crystal  space group  case  theory  longest center-to-vertex distance in the Ir coordination polyhedron [Å]  out-of-plane strain normal to (001) [%]
Ir1 Si1  P2_1/c  (001) in-plane biaxial strain of -2.4%  r2SCAN  2.603  3.101